Formula  Symmetry  Functional  Remark  Formation energy per atom [eV/atom]
Sn2LaLiO6  Pmm2  GGA-PBE  doubtful: it includes the strain energy of another functional's geometry  -2.06